formula & space group & system & theory & computed band gap E$_{g}$ [eV] \\
\hline
zirconium titanium niobium nitride (Zr$_{2}$Ti$_{2}$NbN$_{5}$) & Immm & -1.5% equibiaxial strain in (100) & DFT-r2SCAN & 0.00 \\